Computed values

Al5CoTa (No. 123) by r2SCAN -> CIELAB lightness L* 75, CIELAB a* 1, colour coordinate b* 4, chroma in the CIE L*a*b* colour space 4
Al4MnLa (No. 51) by r2SCAN -> magnetization M 0.00 μB/atom
Ti3Se3S (No. 176) by r2SCAN -> maximum ρλ over the transport axes 63.6 ×10⁻¹⁶ Ω m²
Nb2HfAs (No. 63) by r2SCAN -> unscreened intraband plasma energy 3.67 eV, minimum Drude plasma frequency over polarization directions 3.53 eV, position of the lowest plasmon resonance 20.09 eV, percentage of solar radiation absorbed by an opaque slab 46 %, daylight transmission at 10 nm thickness 21 %, spectral width of the hyperbolic regime 0.00 eV
C2H5O6P (No. 14) by r2SCAN+rVV10 -> effective mass of electrons along the crystallographic b axis 4.5 m₀
Rb2Tl3NpS6 (C2/m) by r2SCAN -> non-SOC r2SCAN band gap 0.74 eV
BiSnSr4 (No. 123) by r2SCAN -> site-projected magnetic moment of Sr 0.04 Bohr magnetons
Pd8InGa2 (C2/m) by r2SCAN -> theoretical electronic band gap 0.00 eV
Rh4Zr3Y (No. 166) by r2SCAN -> theoretical electronic band gap 0.00 eV
In2SrAs2 (No. 10) by r2SCAN+rVV10 -> centre of gravity of the occupied As 4p states with respect to the top of the valence band -2.53 eV
Al12NiCr (No. 38) by r2SCAN -> C11 163 GPa, C12 52.7 GPa, C13 84.6 GPa, C22 226 GPa, C23 46.2 GPa, C33 181 GPa
SnNiDy (No. 62) by r2SCAN -> Drude plasma frequency 3.50 eV, rms band velocity at the Fermi level 4.17 ×10⁵ m/s, product of electrical resistivity ρ and carrier mean free path λ 17.7 ×10⁻¹⁶ Ω m², minimum plasma energy ħω_p 3.10 eV, plasma frequency along the direction where it is highest 4.18 eV, ρ_0λ along the best axis 12.0 ×10⁻¹⁶ Ω m²
Al20V2Er (No. 227) by r2SCAN -> C11 179 GPa, C12 63.5 GPa, C44 70.4 GPa
GaPdSr (No. 62) by r2SCAN -> volume-specific absorption cross-section σ_abs/V of a small sphere in H₂O (400–700 nm) 27 μm²/μm³, volume-specific absorption cross-section σ_abs/V of a small sphere in H₂O (700–1350 nm) 6.5 μm²/μm³
PuTl3Cl6 (No. 14) by r2SCAN+rVV10 -> effective mass of electrons along the crystallographic b axis 35 m₀
Tb2CuB8O16 (P21/c) by r2SCAN+U -> mean Bader charge on terbium atoms 2.32 e, mean Bader charge on copper atoms 1.30 e, mean Bader charge on boron atoms 2.44 e, mean Bader charge on oxygen atoms -1.59 e